Simulation summary

According to r2SCAN, W on In's site in InAl3As4 (space group P-43m) (an ordered alloy) (remark: this charge state isn't settled) has a distance from the W atom to its nearest neighbour, As (charge 0) of 2.51 Å, a displacement of the W atom from the lattice site (charge 0) of 0.07 Å, a distance from the W atom to its nearest neighbour, As (charge -1) of 2.46 Å and a displacement of the W atom from the lattice site (charge -1) of 0.00 Å.